Computed values

Ag4Al7 (Cm, no. 8)
functional: r2SCAN meta-GGA
optical reflectivity R at 450 nm: 77 %
optical reflectivity R at 550 nm: 76 %
optical reflectivity R at 633 nm: 78 %
optical reflectivity R at 650 nm: 79 %

MgPtGa2 (Cmcm)
functional: r2SCAN meta-GGA
optical reflectivity R at 450 nm: 50 %
optical reflectivity R at 550 nm: 58 %
optical reflectivity R at 633 nm: 64 %
optical reflectivity R at 650 nm: 65 %

ScCu2Sn2 (I4/mmm, no. 139)
functional: r2SCAN meta-GGA
optical reflectivity R at 450 nm: 48 %
optical reflectivity R at 550 nm: 49 %
optical reflectivity R at 633 nm: 57 %
optical reflectivity R at 650 nm: 58 %

ordered YMg0.2Zn0.8 (P4/mmm, no. 123)
functional: r2SCAN meta-GGA
optical reflectivity R at 450 nm: 50 %
optical reflectivity R at 550 nm: 52 %
optical reflectivity R at 633 nm: 51 %
optical reflectivity R at 650 nm: 51 %

Hf3Zr2Pt3 (P63/mcm, no. 193)
functional: r2SCAN meta-GGA
optical reflectivity R at 450 nm: 52 %
optical reflectivity R at 550 nm: 50 %
optical reflectivity R at 633 nm: 53 %
optical reflectivity R at 650 nm: 53 %

SrCaSn3 (Cmcm, no. 63)
functional: r2SCAN meta-GGA
optical reflectivity R at 450 nm: 48 %
optical reflectivity R at 550 nm: 42 %
optical reflectivity R at 633 nm: 46 %
optical reflectivity R at 650 nm: 47 %

Mg2Ga5 (I4/mmm)
functional: r2SCAN meta-GGA
optical reflectivity R at 450 nm: 72 %
optical reflectivity R at 550 nm: 71 %
optical reflectivity R at 633 nm: 66 %
optical reflectivity R at 650 nm: 65 %

ScMg2Co (P4mm)
functional: r2SCAN meta-GGA
optical reflectivity R at 450 nm: 54 %
optical reflectivity R at 550 nm: 52 %
optical reflectivity R at 633 nm: 50 %
optical reflectivity R at 650 nm: 51 %

Mn4Al11 (P-1, no. 2)
functional: r2SCAN meta-GGA
optical reflectivity R at 450 nm: 52 %
optical reflectivity R at 550 nm: 51 %
optical reflectivity R at 633 nm: 53 %
optical reflectivity R at 650 nm: 53 %

La2BeSiN (P21/m, no. 11)
functional: r2SCAN meta-GGA
optical reflectivity R at 450 nm: 32 %
optical reflectivity R at 550 nm: 38 %
optical reflectivity R at 633 nm: 39 %
optical reflectivity R at 650 nm: 39 %

Sr5Al5Ge (P-6m2, no. 187)
functional: r2SCAN meta-GGA
optical reflectivity R at 450 nm: 51 %
optical reflectivity R at 550 nm: 54 %
optical reflectivity R at 633 nm: 54 %
optical reflectivity R at 650 nm: 54 %

CaCuGa (Pnma, no. 62)
functional: r2SCAN meta-GGA
optical reflectivity R at 450 nm: 60 %
optical reflectivity R at 550 nm: 60 %
optical reflectivity R at 633 nm: 57 %
optical reflectivity R at 650 nm: 57 %

Zr2Nb2Au (I4/mmm)
functional: r2SCAN meta-GGA
optical reflectivity R at 450 nm: 55 %
optical reflectivity R at 550 nm: 60 %
optical reflectivity R at 633 nm: 63 %
optical reflectivity R at 650 nm: 63 %

SrCaRhCu (Amm2)
functional: r2SCAN meta-GGA
optical reflectivity R at 450 nm: 44 %
optical reflectivity R at 550 nm: 49 %
optical reflectivity R at 633 nm: 54 %
optical reflectivity R at 650 nm: 54 %

Mn2AlSi (Pmmm)
functional: r2SCAN meta-GGA
optical reflectivity R at 450 nm: 51 %
optical reflectivity R at 550 nm: 51 %
optical reflectivity R at 633 nm: 52 %
optical reflectivity R at 650 nm: 53 %

LaYIn6 (P-6m2, no. 187)
functional: r2SCAN meta-GGA
optical reflectivity R at 450 nm: 62 %
optical reflectivity R at 550 nm: 69 %
optical reflectivity R at 633 nm: 73 %
optical reflectivity R at 650 nm: 73 %

Y2MnAl3 (P63/mmc, no. 194)
functional: r2SCAN meta-GGA
optical reflectivity R at 450 nm: 52 %
optical reflectivity R at 550 nm: 55 %
optical reflectivity R at 633 nm: 55 %
optical reflectivity R at 650 nm: 55 %

Li3Ac2InPb4 (P-4m2)
functional: r2SCAN meta-GGA
optical reflectivity R at 450 nm: 57 %
optical reflectivity R at 550 nm: 56 %
optical reflectivity R at 633 nm: 51 %
optical reflectivity R at 650 nm: 50 %

CaNi6Cu6 (Immm, no. 71)
functional: r2SCAN meta-GGA
optical reflectivity R at 450 nm: 53 %
optical reflectivity R at 550 nm: 57 %
optical reflectivity R at 633 nm: 60 %
optical reflectivity R at 650 nm: 60 %

Nb6RuIr (Pm-3)
functional: r2SCAN meta-GGA
optical reflectivity R at 450 nm: 63 %
optical reflectivity R at 550 nm: 68 %
optical reflectivity R at 633 nm: 65 %
optical reflectivity R at 650 nm: 66 %

Ca2PdSi (Amm2, no. 38)
functional: r2SCAN meta-GGA
optical reflectivity R at 450 nm: 48 %
optical reflectivity R at 550 nm: 54 %
optical reflectivity R at 633 nm: 56 %
optical reflectivity R at 650 nm: 56 %

HfPd2Au6 (C2/m, no. 12)
functional: r2SCAN meta-GGA
optical reflectivity R at 450 nm: 54 %
optical reflectivity R at 550 nm: 54 %
optical reflectivity R at 633 nm: 54 %
optical reflectivity R at 650 nm: 55 %

MoPt2 (Cmcm, no. 63)
functional: r2SCAN meta-GGA
optical reflectivity R at 450 nm: 65 %
optical reflectivity R at 550 nm: 65 %
optical reflectivity R at 633 nm: 63 %
optical reflectivity R at 650 nm: 62 %

Ba4Sc3UO12 (Im-3m, no. 229)
functional: r2SCAN meta-GGA
optical reflectivity R at 450 nm: 15 %
optical reflectivity R at 550 nm: 13 %
optical reflectivity R at 633 nm: 11 %
optical reflectivity R at 650 nm: 12 %